Compound; Symmetry; Method; Result
Na3Sr2UTe6; C2/m; r²SCAN+rVV10 shifted to the HSE06 gap; "n (λ = 589 nm, E at 38° to a) 2.59; index of refraction for b-polarized light (589 nm) 2.65; n (λ = 589 nm, E at 17° to c) 2.81"
TiKCl4; No. 15; r²SCAN+U+rVV10 shifted to the HSE06 gap; "n (λ = 589 nm, E at 49° to c) 1.66; index of refraction for b-polarized light (589 nm) 1.72; n (λ = 589 nm, E at 27° to a) 1.72"
K3WOS4H; No. 31; r²SCAN+rVV10 shifted to the HSE06 gap; "RI at 589 nm (along a) 2.16; index of refraction for b-polarized light (589 nm) 2.14; real part of the refractive index for E ∥ c at 589 nm 1.99"
bromine nitrate; No. 19; r²SCAN+rVV10 shifted to the HSE06 gap; "RI at 589 nm (along a) 1.76; index of refraction for b-polarized light (589 nm) 1.65; real part of the refractive index for E ∥ c at 589 nm 2.37"